First-principles data

With r²SCAN+rVV10 with HSE06 band edges, we obtain for MgF2(110) on a K2PdCl6(111) substrate a valence band lineup (MgF2 measured from K2PdCl6) of -3.03 eV and a conduction band lineup (MgF2 measured from K2PdCl6) of 4.46 eV.